Simulation summary

We ran r2SCAN meta-GGA on Sn on Si's site next to a vacancy of O in alpha-quartz SiO2 (P3221) (charge +2) (remark: such values missed their lab check; an unsure alignment) and found that its initial-state O 1s BE shift vs. pristine bulk (one atom, 3.1 Å from defect center) is 1.42 eV, its initial-state Si 2p BE shift vs. pristine bulk (one atom, 3.9 Å from defect center) is 1.58 eV, its initial-state Si 2p BE shift vs. pristine bulk (one atom, 4.2 Å from defect center) is 1.32 eV, its initial-state O 1s BE shift vs. pristine bulk (one atom, 4.5 Å from defect center) is 2.76 eV, its initial-state Si 2p BE shift vs. pristine bulk (one atom, 4.6 Å from defect center) is 1.44 eV and its initial-state O 1s BE shift vs. pristine bulk (one atom, 4.7 Å from defect center) is 3.82 eV.

When the vacancy-F pair (V_Hf–F_O) in ordered Hf₀.₅Zr₀.₅O₂ (Pc) (polar orthorhombic, layer-by-layer Hf/Zr ordering on (001), defect charge -3, O site (nearest neighbors: 2 Hf at 2.04–2.13 Å, 1 Zr at 2.17 Å)) is calculated with r2SCAN meta-GGA (remark: such values missed their lab check), the initial-state O 1s core-level shift (ΔBE) from pristine bulk for one atom in the shell 3.1 Å from the defect center, ranked 2nd of the shell's 3 site classes by decreasing value is -0.41 eV, the oxygen 1s initial-state core-level shift (CLS) in binding energy with respect to the pristine crystal, for the one atom with the highest value among 3 inequivalent types 3.1 Å from the center of the defect is -0.31 eV, the initial-state O 1s BE shift vs. pristine bulk (one atom, 3.3 Å from defect center) is -0.37 eV, the initial-state O 1s BE shift vs. pristine bulk (one atom at 3.4 Å from the defect center, lower-valued of 2 distinct environments there) is -1.02 eV, the O 1s BE(defective) − BE(pristine), initial state only, single atom, higher-valued of 2 kinds of site at 3.4 Å from the defect centre is -0.39 eV and the initial-state O 1s BE shift vs. pristine bulk (one atom, 3.5 Å from defect center) is -0.36 eV.

We ran r2SCAN meta-GGA on the C-C pair (C_O–C_O) in monoclinic HfO₂ (-2 charge state, on two oxygen sites, the first with 4 hafnium neighbors at 2.14–2.25 Å, the second with 3 at 2.04–2.14 Å) (remark: such values missed their lab check) and found that its O 1s BE(defective) − BE(pristine), initial state only, single atom, higher-valued of 2 kinds of site at 3.4 Å from the defect centre is -0.27 eV, its initial-state O 1s BE shift vs. pristine bulk (one atom, 3.6 Å from defect center) is -0.38 eV, its initial-state O 1s BE shift vs. pristine bulk (one atom, 4.5 Å from defect center) is -0.57 eV, its initial-state O 1s BE shift vs. pristine bulk (one atom, 5.2 Å from defect center) is -0.73 eV and its initial-state O 1s BE shift vs. pristine bulk (one atom, 5.3 Å from defect center) is -0.65 eV.

We ran r2SCAN meta-GGA on the F-Mg pair (Fᵢ–Mg_Zn) in GaInO₄Zn (P2/m) (-1 charge state, Ga and Zn arranged in ordered rows) (remark: such values missed their lab check) and found that its oxygen 1s initial-state chemical shift in binding energy, referenced to the perfect lattice and averaged over the 2 atoms in the higher-valued of 2 distinct sets lying 3.1 Å from the centre of the defect is -0.43 eV, its initial-state O 1s BE shift vs. the perfect crystal (avg. of 2 atoms, 4.4 Å from defect center) is -0.57 eV and its initial-state O 1s BE shift vs. pristine bulk (one atom, 5.5 Å from defect center) is -0.57 eV.

We ran r2SCAN meta-GGA on the vacancy-N pair (V_La–N_O) in hexagonal La₂O₃ (P3̄m1) (defect charge +2, O site with CN = 4, host d(O–La) = 2.37–2.45 Å) (remark: such values missed their lab check) and found that its initial-state O 1s BE shift vs. pristine bulk (one atom, 6.2 Å from defect center) is 0.37 eV.

We ran r2SCAN meta-GGA on a substitutional Sn impurity at the Hf site (Sn_Hf) in HfO₄Si (I4₁/amd) (in the q = 0 charge state) (remark: such values missed their lab check) and found that its initial-state O 1s BE shift vs. the perfect crystal (avg. of 4 atoms, 2.1 Å from defect center) is 0.23 eV and its initial-state O 1s BE shift vs. the perfect crystal (avg. of 4 atoms, 2.3 Å from defect center) is -0.02 eV.

We ran r2SCAN meta-GGA on N on O's site next to Si on Zr's site in monoclinic ZrO2 (P21/c) (charge -1, on the O site with 4 Zr at 2.15 to 2.27 Å) (remark: such values missed their lab check) and found that its initial-state O 1s BE shift vs. pristine bulk (one atom, 1.9 Å from defect center) is 0.18 eV, its initial-state O 1s BE shift vs. pristine bulk (one atom, 2.1 Å from defect center) is 0.24 eV, its initial-state O 1s BE shift vs. pristine bulk (one atom, 2.4 Å from defect center) is 0.19 eV, its initial-state O 1s BE shift vs. pristine bulk (one atom at 2.7 Å from the defect center, lower-valued of 2 distinct environments there) is -0.76 eV, its O 1s BE(defective) − BE(pristine), initial state only, single atom, higher-valued of 2 kinds of site at 2.7 Å from the defect centre is -0.68 eV and its initial-state O 1s BE shift vs. pristine bulk (one atom, 3.1 Å from defect center) is -0.10 eV.

When a substitutional Br impurity at the O site (Br_O) in wurtzite OZn (in the q = +1 charge state) is calculated with r2SCAN meta-GGA (remark: such values missed their lab check), the initial-state O 1s core-level binding energy shift relative to the pristine crystal, averaged over 3 atoms at 3.3 Å from the defect center (lower value of 2 inequivalent site types at that distance) is 0.41 eV and the oxygen 1s initial-state chemical shift in binding energy, referenced to the perfect lattice and averaged over the 8 atoms in the higher-valued of 2 distinct sets lying 3.3 Å from the centre of the defect is 0.48 eV.

When a substitutional F impurity at the O site (F_O) in cubic In₂O₃ (in the q = +1 charge state) is calculated with r2SCAN meta-GGA (remark: such values missed their lab check), the initial-state O 1s core-level shift (CLS, binding-energy scale) from the perfect lattice for one atom in the shell 2.8 Å from the defect center, ranked 3rd of the shell's 3 site classes by decreasing value is 0.42 eV, the initial-state O 1s core-level binding-energy shift relative to the perfect crystal, averaged over 3 atoms 2.8 Å from the defect center (2nd highest value among 3 site types at that distance) is 0.57 eV, the oxygen 1s initial-state core-level shift (CLS) in binding energy with respect to the pristine crystal, for the one atom with the highest value among 3 inequivalent types 2.8 Å from the center of the defect is 0.61 eV, the initial-state O 1s BE shift vs. the perfect crystal (avg. of 2 atoms, 3.2 Å from defect center) is 0.40 eV, the initial-state O 1s BE shift vs. the perfect crystal (avg. of 2 atoms, 3.3 Å from defect center) is 0.39 eV and the initial-state O 1s BE shift vs. the perfect crystal (avg. of 2 atoms, 3.6 Å from defect center) is 0.36 eV.

We ran r2SCAN meta-GGA on an interstitial H atom (Hᵢ) in B1 MgO (in the q = +1 charge state) (remark: such values missed their lab check) and found that its initial-state O 1s BE shift vs. pristine bulk (one atom, 1.0 Å from defect center) is 2.94 eV, its initial-state O 1s BE shift vs. the perfect crystal (avg. of 3 atoms, 2.2 Å from defect center) is 0.60 eV and its initial-state O 1s BE shift vs. the perfect crystal (avg. of 4 atoms, 3.1 Å from defect center) is 0.47 eV.

We ran r2SCAN meta-GGA on the H-vacancy pair (Hᵢ–V_Ga) in beta-Ga₂O₃ (C2/m) (q = -2, sites: Ga (4 O at 1.84–1.87 Å), Ga (4 O at 1.84–1.87 Å) and Ga (4 O at 1.84–1.87 Å)) (remark: such values missed their lab check) and found that its initial-state O 1s BE shift vs. the perfect crystal (avg. of 2 atoms, 3.8 Å from defect center) is -1.12 eV, its initial-state O 1s BE shift vs. pristine bulk (one atom, 4.3 Å from defect center) is -0.01 eV and its initial-state O 1s BE shift vs. pristine bulk (one atom, 5.5 Å from defect center) is -1.90 eV.

We ran r2SCAN meta-GGA on the vacancy-N pair (V_O–N_O) in α-Al₂O₃ (in the q = +1 charge state) (remark: such values missed their lab check) and found that its initial-state O 1s BE shift vs. pristine bulk (one atom, 2.2 Å from defect center) is 0.17 eV, its initial-state O 1s BE shift vs. pristine bulk (one atom at 2.4 Å from the defect center, lower-valued of 2 distinct environments there) is 0.21 eV, its O 1s BE(defective) − BE(pristine), initial state only, single atom, higher-valued of 2 kinds of site at 2.4 Å from the defect centre is 0.59 eV, its initial-state O 1s BE shift vs. pristine bulk (one atom at 2.9 Å from the defect center, lower-valued of 2 distinct environments there) is 0.58 eV, its O 1s BE(defective) − BE(pristine), initial state only, single atom, higher-valued of 2 kinds of site at 2.9 Å from the defect centre is 0.82 eV and its initial-state O 1s BE shift vs. pristine bulk (one atom, 3.1 Å from defect center) is 0.33 eV.